InAlO3 (space group R3c); MACE-MPA-0+D3(BJ) (machine-learned potential); lowest optical-branch frequency at the BZ center (negative for an imaginary mode) 140.2 cm-1